Simulation summary

At the PBEsol level, ordered ZrTiGe0.5Si0.5 (P4mm, no. 99) (-1% (001) biaxial strain) shows a computed band gap of 0.0 eV.

According to RS-DDH, AgSnGaF6 (P3, no. 143) (-1.5% (0001) biaxial strain) has a computed band gap of 6.3 eV.

At the HSE06 level, Hf2InC MAX phase (at p = 4 GPa) shows a computed band gap of 0.0 eV. Measurements on Hf2InC (211 MAX phase, P63/mmc) at ambient pressure find a band gap of 0 eV (a metal, no gap).

At the HSE03+SOC level, Ta2NbSi (Ama2, no. 40) (+1% (010) biaxial strain) shows a computed band gap of 0.0 eV.

According to HSE06, rocksalt ScN (+1.5% (110) biaxial strain) has a computed band gap of 0.9 eV. When unstrained ScN (Fm-3m) is measured, the band gap is 0.9 eV.

At the HSE06 level, NbTa2 (Fd-3m, no. 227) shows a computed band gap of 0.0 eV.

According to HSE06, Nb2TaVC2 (Cm, no. 8) has a computed band gap of 0.0 eV.

At the HISS level, Ga5N2As3 (R3m) shows a computed band gap of 0.0 eV.